First-principles data

- GeSi5 (Imm2, #44): hybrid DFT (HSE06) theoretical smallest direct gap 1.674 eV
- BaSrTe2 (R3m): DFT (PBEsol) lowest optical phonon at the zone centre (negative if imaginary) 75.07 cm⁻¹, mean lattice thermal conductivity at 300 K 3.311 W/(m K), lattice thermal conductivity across the c axis at 300 K 3.106 W/(m K), lattice thermal conductivity along the c axis at 300 K 3.720 W/(m K), mean lattice thermal conductivity at 300 K with a single isotope of each element 3.365 W/(m K)
- Ti3AlN (P4/mbm, #127): DFT (r2SCAN) energy of formation -1.06 eV per atom
- CdEr3N (Pm-3m, #221): hybrid DFT (HSE06) theoretical band gap 0.00 eV
- zinc-blende beryllium telluride, +1% isotropic strain within the (111) plane: GFN1-xTB (tight binding) volume 21.8 Å³ per atom
- Ba4PoTe3 (Pm-3m, #221): optPBE-vdW longitudinal speed of sound in a polycrystal 3.112 km/s, transverse speed of sound in a polycrystal 1.779 km/s, elastic Debye temperature 165.6 K
- Al4TeS5 (P1, #1): DFT (PBEsol) energy of formation -0.92 eV per atom
- Mo4Ag (I4/m): EAM (force field) shear modulus (Hill average) 98.92 GPa, Young's modulus (Hill average) 253.2 GPa, elastic constant C11 315.6 GPa, elastic constant C12 119.1 GPa, elastic constant C13 128.3 GPa, elastic constant C33 343.1 GPa
- ReSn4 (I4/mmm, #139): optPBE-vdW energy of formation 0.26 eV per atom
- LaLu3O6 (R3, #146): DSH theoretical band gap 6.96 eV
- ZnRhF6 (R-3): hybrid DFT (HSE06) theoretical band gap 2.17 eV
- inverse perovskite La3InO: SevenNet-l3i5 (machine-learned potential) volume 26.8 Å³ per atom
- CaZnP (C2/m), +3% uniaxial strain along [010], other dimensions held: evGW0@r²SCAN theoretical band gap 1.25 eV
- Na2YSbSe4 (P2/m, #10): DFT (PBEsol) lowest optical phonon at the zone centre (negative if imaginary) 57.47 cm⁻¹, mean electronic relative permittivity 8.553, long-wavelength refractive index (mean over directions) 2.925
- Mg2SiGeAs4 (I-4, #82): DFT (PBEsol) bulk modulus 59 GPa
- W2GaSi3 (P4mm, #99): HSE03 density of states within about 0.2 eV of the Fermi level 0.279 states/eV per atom
- LuWN3 (Ama2, #40): DFT (PBEsol) energy of formation -1.03 eV per atom
- CdAl2Te4 (I422, #97): rev-vdW-DF2 lowest optical phonon at the zone centre (negative if imaginary) -65.30 cm⁻¹
- LaCu2SnGe (I4mm, #107): DFT (PBEsol) density of states within about 0.2 eV of the Fermi level 0.307 states/eV per atom, Drude plasma energy (mean over directions) 4.906 eV, Drude plasma energy (in the basal plane) 4.804 eV, Drude plasma energy (along c) 5.102 eV, resistivity times mean free path, ρλ (mean over directions) 16.08 10⁻¹⁶ Ω m², resistivity times mean free path, ρλ (in the basal plane) 17.08 10⁻¹⁶ Ω m²
- SrIn2 (Imma): DFT (PBEsol) volume 28.8 Å³ per atom
- Mg2Cd2S3Se (P3m1, #156): DFT (PBEsol) elastic Debye temperature 240.5 K
- HfAgZn (P-6m2): DFT (LDA) volume 16.4 Å³ per atom
- SrCaGe2Se4 (P2/m, #10), -2.4% isotropic strain within the (001) plane: DFT (r2SCAN) (remark: without LO-TO splitting) top optical phonon 214 cm⁻¹
- Fr2RbH3 (I4/mmm, #139), -1% isotropic strain within the (100) plane: SG4 volume 30.2 Å³ per atom